{"compound": "initially bare amorphous InGaZnO4, after adsorbing 6.0 HBr per nm²", "system": "1.16 nm² cell", "method": "HSE06//r2SCAN+rVV10", "remark": "a rebuilt layer, which a real surface needn't reach; one patch of a glass that a learned potential made", "change in the vacuum level from the unmodified surface, with potentials aligned deep in the slab [eV]": 0.25}
{"compound": "originally adsorbate-free bixbyite Y2O3(111) following oxygen-to-bromine exchange (4.6 O removed per nm², 2 Br added per O removed)", "system": "1.94 nm² surface cell", "method": "HSE06//r2SCAN+rVV10", "remark": "a rebuilt layer, which a real surface needn't reach", "change in the vacuum level from the unmodified surface, with potentials aligned deep in the slab [eV]": 1.51}
{"compound": "Si(111)(2×2) + 5.2 I/nm², adsorbed on the bare adatom–rest-atom surface", "system": "1.53 nm² surface cell", "method": "RPBE//r2SCAN+rVV10", "remark": "a rebuilt layer, which a real surface needn't reach; r2SCAN+rVV10 missed its lab check on level shifts", "change in the vacuum level from the unmodified surface, with potentials aligned deep in the slab [eV]": 0.20}
{"compound": "initially bare monoclinic ZrO2(-111), after adsorbing 10.5 HBr per nm²", "system": "1.33 nm² cell", "method": "RPBE//r2SCAN+rVV10", "remark": "a rebuilt layer, which a real surface needn't reach", "change in the vacuum level from the unmodified surface, with potentials aligned deep in the slab [eV]": 0.67}
{"compound": "GaN(10-10), with one OH on each top Ga and one H on each top N, after replacing 6.1 OH per nm² by Br", "system": "0.99 nm² cell", "method": "HSE06//r2SCAN+rVV10", "change in the vacuum level from the unmodified surface, with potentials aligned deep in the slab [eV]": 1.05}
{"compound": "hydroxyl-covered MgO(111) with a starting bridging OH coverage of 13.1 nm⁻², after ligand exchange of 13.1 OH per nm² for F", "system": "0.92 nm² surface cell", "method": "rev-vdW-DF2//r2SCAN+rVV10", "change in the vacuum level from the unmodified surface, with potentials aligned deep in the slab [eV]": 4.12}
{"compound": "AlN(0001) surface precovered with 3/4 ML NH2 and 1/4 ML NH3 atop Al, with 1.0 HCl per nm² then adsorbed", "system": "1.00 nm² surface cell", "method": "rev-vdW-DF2//r2SCAN+rVV10", "remark": "a rebuilt layer, which a real surface needn't reach; the polar slab has an unscreened field", "change in the vacuum level from the unmodified surface, with potentials aligned deep in the slab [eV]": 0.69}
{"compound": "(11-20) face of 4H-SiC, initially bare, after adsorbing 0.9 HCl per square nanometre", "system": "1.07 nm² surface cell", "method": "r2SCAN+rVV10", "remark": "this method missed its lab check on level shifts", "change in the vacuum level from the unmodified surface, with potentials aligned deep in the slab [eV]": 0.07}
{"compound": "β-Si3N4(0001) (6.0 OH/nm², 6.0 NH/nm²) after uptake of 0.7 HF/nm²", "system": "1.50 nm² surface cell", "method": "r2SCAN+rVV10", "remark": "the starting surface has a lower form", "change in the vacuum level from the unmodified surface, with potentials aligned deep in the slab [eV]": -0.65}
{"compound": "initially pristine α-MoO3(010) with HCl adsorbed at 1.5 nm⁻²", "system": "1.29 nm² surface cell", "method": "rev-vdW-DF2//r2SCAN+rVV10", "remark": "the slab may be too thin", "change in the vacuum level from the unmodified surface, with potentials aligned deep in the slab [eV]": -0.01}
{"compound": "amorphous Al2O3 with OH (rearranged, 3.6 HF adsorbed per nm²)", "system": "1.11 nm² surface cell", "method": "RPBE//r2SCAN+rVV10", "remark": "a rebuilt layer, which a real surface needn't reach; one patch of a glass that a learned potential made", "change in the vacuum level from the unmodified surface, with potentials aligned deep in the slab [eV]": 0.84}
{"compound": "initially adsorbate-free p(2×2) buckled-dimer Si0.5Ge0.5(100), bearing 4.9 adsorbed H atoms per nm²", "system": "1.23 nm² surface cell", "method": "RPBE//r2SCAN+rVV10", "remark": "one random arrangement of the alloy; r2SCAN+rVV10 missed its lab check on level shifts", "change in the vacuum level from the unmodified surface, with potentials aligned deep in the slab [eV]": -0.13}